| Compound | Space group | System | Functional | Remark | Result |
|---|---|---|---|---|---|
| CuAl intermetallic | C2/m, #12 | vacancy on the Al sublattice, Al 2d site, unit cell with β = 125° | PBEsol + defect scattering theory | not checked against measurements | Tr(Δρ0)/(3c) (c → 0) 7.48 μΩ cm per at.% |
| OH-terminated amorphous Al2O3 (7.2 OH nm⁻²) | - | reaction O-H* + MoO2Br2 → O-MoO2Br* + HBr at a full inhibitor layer of acetylacetone (enol) (bound by Hacac + OH* → C5H7O2* + H2O; 3.6 per nm²), less one molecule per cell,, simulation cell cross-section 1.11 nm² | r²SCAN+rVV10 | not checked against measurements; an unconfirmed saddle; one patch of a glass that a learned potential made; the slab has a lower form | transition-state energy relative to the separated reactants -0.66 eV; activation barrier from the adsorbed state 0.44 eV; transition-state destabilization by the inhibitor (positive if raised), inhibited minus uninhibited surface at their respective best sites 0.36 eV |
| hydrogen interstitial (H_i) in amorphous Ga-Zn oxide with Ga:Zn = 5:1 | - | 174-atom model no. 4 | r2SCAN | a learned potential made the glass; not checked against measurements; the RPA puts such levels lower in energy | thermodynamic transition level (+1/-1) below EC (most favorable site per charge state, only hydride configurations at q = -1) -0.53 eV; EC − ε(+1/-1) with each charge state at its lowest-energy site -0.51 eV |
| polar orthorhombic (Pca21) Hf0.5Zr0.5O2 with Ga on 12.5% of the cation sites and compensating vacancies on 3.12% of the O sites | - | (111) film, 0% epitaxial strain, one Hf14Zr14Ga4O62 SQS supercell | PBEsol | not checked against measurements | mean strain-clamped static permittivity, electronic plus ionic 25.4; out-of-plane static dielectric constant at fixed strain 27.4; tr(ε∞)/3 5.15; ε11^S (static, a = long axis) 20.9; b-axis static k value at fixed strain 25.9; polar-axis (c) static dielectric constant, strain-clamped 29.4 |
| amorphous mixed oxide of indium, gallium and zinc in the atomic proportions 4:1:1 | - | O atom (neighbours In at 2.16 Å (which has 6 O), In at 2.17 Å (6 O), In at 2.25 Å (5 O), In at 2.45 Å (6 O)), sample 3, generated by quenching, no defect introduced | r²SCAN ΔSCF | not checked against measurements; a learned potential made the glass | O 1s BE shift vs. mean O BE of the defect-free film -0.17 eV |
| a-In-Ga-Zn-O (In:Ga:Zn = 2:3:1) containing an H_i defect | - | sample-averaged | HSE06 + transition-state theory with r²SCAN prefactors | a learned potential made the glass; the activation energy is too high, to judge by measurements | log₁₀(D / cm² s⁻¹) in charge state +1 at 100 °C -19.4; log₁₀(D / cm² s⁻¹) in charge state +1 at 200 °C -15.7; log₁₀(D / cm² s⁻¹) in charge state +1 at 300 °C -13.2; log₁₀(D / cm² s⁻¹) in charge state +1 at 400 °C -11.5 |
| amorphous mixed oxide of indium, gallium and zinc in the atomic proportions 10:1:1 | - | In atom (bonded to 6 O; 3.81 Å from the defect) at interstitial H (charge -1; as a hydroxyl; nearest metals In at 2.6 Å, Ga at 2.7 Å, In at 2.7 Å, In at 2.7 Å and In at 2.8 Å) | HSE06 on r²SCAN geometries | such values missed their lab check, which had only other elements; a learned potential made the glass; it may ionize in a larger cell; metals trap two of the electrons, and in HSE06 such forms are almost never as stable as charge +1 | indium-115 quadrupolar coupling C_Q 210 MHz |
| amorphous mixed oxide of indium, gallium and zinc in the atomic proportions 1:1:2 | - | Zn atom (bonded to 4 O; 3.77 Å from the defect) at an O vacancy (charge +2; the missing O was bonded to 2 Ga and 1 Zn; nearest metals Ga at 2.1 Å, Zn at 2.4 Å, Zn at 3.1 Å, Ga at 3.2 Å and Zn at 3.5 Å) | HSE06 on r²SCAN geometries | such values missed their lab check; a learned potential made the glass | ⁶⁷Zn quadrupolar coupling constant C_Q 14.7 MHz |
| wurtzite Al0.67Sc0.33N with 18.8% Be on the cation sublattice compensated by V_N on 6.25% of N sites | - | zero external stress, random alloy modelled by one Al23Sc16Be9N45 SQS | PBEsol | - | ε11^S (static, ⊥ c) 10.43; ε33^S (static) 17.16 |
| gaseous MoCl3I | - | name: trichloroiodomolybdenum | PBE0-D3(BJ)//ωB97X-D3(BJ) | not checked against measurements; probably a little low, as the bonds to iodine come out too short | electron affinity (vertical) 2.06 eV; first VDE of the corresponding monoanion 3.39 eV |
| gaseous Ru(CO)4(NMe3) | - | name: tetracarbonyl(trimethylamine)ruthenium | ωB97M-V//ωB97X-D3(BJ) | - | C 2p component of the MO hosting the attached electron after dissociation of the anion 42 %; Ru 4d component of the MO hosting the attached electron after dissociation of the anion 19 %; O 2p component of the MO hosting the attached electron after dissociation of the anion 19 %; C 2s component of the MO hosting the attached electron after dissociation of the anion 9 %; excess-electron orbital weight outside the occupied shells of the isolated atoms (dissociated anion) 8 %; spatial extent (rms radius) of the excess-electron orbital in the fragmented anion 2.2 angstrom |
| Si(100)-(2×1) with two H atoms per dimer, one at each end | - | surface Si atom (bonded to 3 Si, and to Mo of the adsorbate; 0.1 Å above the adsorbate-free surface's top heavy atom) beside the adsorbed product of the step Si-H* + Mo(NtBu)2(NMe2)2 → Si-Mo(NtBu)2(NMe2)* + HNMe2, adsorbed at a surface density of 0.85 × 10¹⁴ per cm² | HSE06 ΔSCF on r²SCAN+rVV10 geometries | its lab check passed, but had no case like this; the product may have lower forms | Si 2p3/2 binding energy (referenced to the vacuum level of the adsorbate-free surface, calibrated to one measured line) 103.80 eV; Si 2p3/2 CLS relative to the substrate component -0.11 eV |
| α-tungsten monoboride | - | - | optB88-vdW//rev-vdW-DF2 | not checked against measurements | harmonic formation free energy at 200 °C -0.323 eV per atom; harmonic formation free energy at 300 °C -0.325 eV per atom; harmonic formation free energy at 400 °C -0.328 eV per atom |
| CCHCHCCHC on Co(0001) | - | - | rev-vdW-DF2 | - | net adsorbate charge (Bader partitioning of the electron density) -1.39 e; change in work function due to adsorption of one adsorbate per 0.85 nm² -0.67 eV; highest adsorbate normal-mode frequency (harmonic approximation) 3055 cm^-1 |
| Y4PdGa12 intermetallic | Im-3m, #229 | crystal structure from r2SCAN | r²SCAN + spin-orbit coupling | - | resistivity–mean free path product, constant-λ approximation 26.7 ×10⁻¹⁶ Ω m² |
| ion-pair production in the gas phase (e + B2Br4 → BBr2BBr⁺ + Br⁻ + e) | - | parent molecule: diboron tetrabromide | r²SCAN-D4//ωB97X-D3(BJ) | not checked against measurements | minimum energy thermochemically required for the reaction at 0 K 8.03 eV |
| t-HfO2 (P42/nmc) | - | lattice-matched to the polar phase's (111) plane under 0% biaxial strain, in its own preferred orientation by energy | r2SCAN | the same calculation in r2SCAN+rVV10 missed its lab check; functionals disagree widely | mean strain-clamped static permittivity, electronic plus ionic 129.8; out-of-plane static dielectric constant (constant strain, fourfold axis ~55° from the surface normal) 168.5; lowest principal static κ at fixed strain 16.7; second-largest principal static permittivity at constant strain 126.6; largest principal static εr at constant strain 245.9 |
| 5-atom Cu cluster on bare CoSi2(111), ending in a Si-Co-Si trilayer | - | most stable structure located, not reacted with the substrate | r²SCAN+rVV10 | this method missed its lab check; a larger cell may hold a lower, longer shape | cluster binding energy per atom vs. separated adatoms on the surface (positive = bound) -0.61 eV; single-atom removal energy, referenced to an isolated adatom on the surface -1.12 eV; ΔE per atom relative to bulk metal -0.04 eV; average binding energy per atom of the supported cluster, free-atom reference (positive = bound) 4.17 eV |
| gas-phase reaction Sn(nBu)Cl3 → SnCl3 + nBu | - | - | a collision-limit estimate on ωB97M(2)//PBE0-D3(BJ) | not checked against measurements | log10 of the upper limit to the high-pressure-limit rate constant (s⁻¹) at 200 °C -11.7; log10 of the upper limit to the high-pressure-limit rate constant (s⁻¹) at 300 °C -6.2; log10 of the upper limit to the high-pressure-limit rate constant (s⁻¹) at 400 °C -2.2 |
| the reaction NH3* → NH2* + H* on Mo(110) precovered with 1.1 C6H6 per nm² | - | 1.75 nm² cell | RPBE//rev-vdW-DF2 | not checked against measurements | reaction energy with each species adsorbed separately -0.69 eV |
| gaseous CF3OCH3 | - | name: methyl trifluoromethyl ether | CCSD(T)//ωB97X-D3(BJ) | - | vertical IP 12.39 eV; adiabatic ionization energy (AIE) 11.55 eV |
| gas-phase reaction Sb(SiMe3)3 + H2O → Sb(SiMe3)2(OH) + SiHMe3 | - | - | r²SCAN-D4//PBE0-D3(BJ) | not checked against measurements; the barrier from the reactants' complex may be much higher | apparent enthalpy barrier of the single step at 298 K, relative to infinitely separated reactants 202.2 kJ/mol |
| clean Si-terminated Ge(001)-(2×1) | - | reaction Ge2H6(g) → GeH3* + GeH3* (dissociative adsorption; the two halves go to facing atoms of two dimer rows) at whichever two nearby dimer atoms give the lowest path (bare Si and bare Si), periodic surface cell, 2.56 nm² | r²SCAN+rVV10 | a state with two lone dangling bonds may have a lower, spin-polarized form | Ge–Si bond distance in the final state (FS) for the shorter of the two new bonds 2.38 angstrom; newly formed Ge-Si bond length in the product (longer of two) 2.38 angstrom |
| α-cristobalite SiO2(101) with 4.9 single silanols per nm² | - | reaction O-H* + HfI4 → O-HfI3* + HI (first ligand exchange), 1.63 nm² cell | transition-state theory on ωB97M-V//r²SCAN+rVV10 | r2SCAN+rVV10 missed its lab check on barriers; a lower path may exist; the products lie above the transition state | base-10 logarithm of the per-site rate (s⁻¹, per free site) of barrier crossing from the gas at 1 Torr and 400 °C 4.1; log k (base 10, s⁻¹) referenced to the adsorbed state, T = 100 °C 7.0; log k (base 10, s⁻¹) referenced to the adsorbed state, T = 200 °C 8.0; log k (base 10, s⁻¹) referenced to the adsorbed state, T = 300 °C 8.7; log k (base 10, s⁻¹) referenced to the adsorbed state, T = 400 °C 9.2 |
| reaction Ru(chd)(CO)2* → Ru(CO)2* + chd* on Al-terminated RuAl(100) | - | chd: 1,3-cyclohexadiene | r²SCAN+rVV10//rev-vdW-DF2 | the same calculation in rev-vdW-DF2 missed its lab check; no saddle was found on the path | proposed-path barrier height above the adsorbed initial state 0.98 eV |
| cubic diamond (carbon) | - | H in an interstitial position, electrically neutral, paramagnetic with 1 unpaired e⁻ | HSE06 | from a small supercell, whose images affect the defect strongly | distance between H and its 2 nearest C neighbours 1.12 angstrom; harmonic hydrogen–carbon stretch constant for the 2 closest carbon atoms 4.4 eV/Å²; d(H–C) for the 3rd–8th nearest C atoms 1.99 angstrom; H–C stretching force constant for the 3rd to 8th nearest C atoms 4.2 eV/Å² |
| gaseous P(O)H | - | name: hydridooxophosphorus | B2GP-PLYP-D3(BJ)//ωB97X-D3(BJ) | not checked against measurements | vertical IP 10.42 eV; adiabatic ionization energy (AIE) 10.32 eV; electron affinity (vertical) 0.88 eV; adiabatic electron affinity 1.03 eV; first VDE of the corresponding monoanion 1.08 eV |
| wurtzite AlN with La on 8.33% of the cation sites | - | stress-free, one quasi-random Al44La4N48 cell, single domain | r²SCAN+rVV10 | - | piezoelectric tensor component e33 at fixed internal coordinates -0.54 C m⁻²; piezoelectric tensor component e33, internal-displacement contribution 2.04 C m⁻²; clamped-ion C33 430 GPa |
| silicon carbodiimide nitride | Aea2, #41 | Na in an interstitial position | r²SCAN with HSE06 band edges | a lower state may be missing; the carriers may be the host's own; a further charge may be stable | only thermodynamically stable charge state 1 e |
| interstitially incorporated Rh in amorphous W39Si23N38 | - | atom relaxed after insertion at the largest voids, unweighted mean over sites | RPBE on r²SCAN geometries | not checked against measurements; a learned potential made the glass; the glass settled further at some sites | solution energy referenced to bulk Rh -0.06 eV |
| gaseous TiF | - | name: titanium monofluoride | binary-encounter-Bethe (BEB) theory on Hartree-Fock orbitals with an ωB97M-V threshold | not checked against measurements; Hartree-Fock's electronic state may differ from DFT's | electron-impact ionisation rate coefficient for Maxwellian electrons at kT = 2 eV 9.2e-16 m³/s; electron-impact ionisation rate coefficient for Maxwellian electrons at kT = 3 eV 3.9e-15 m³/s; electron-impact ionisation rate coefficient for Maxwellian electrons at kT = 5 eV 1.5e-14 m³/s; electron-impact ionisation rate coefficient for Maxwellian electrons at kT = 10 eV 5e-14 m³/s |
| bare TiN(100) | - | surface Ti atom (bonded to 5 N, and to 2 C of the adsorbate; 0.1 Å below the adsorbate-free surface's top heavy atom) beside intact adsorbed thiophene, coverage 0.86 per nm² | r²SCAN ΔSCF on r²SCAN+rVV10 geometries | its lab check passed, but had no case like this; its calibration, in a metal, may not carry over | Ti 2p3/2 binding energy (referenced to the Fermi level, calibrated to one measured line) 454.88 eV |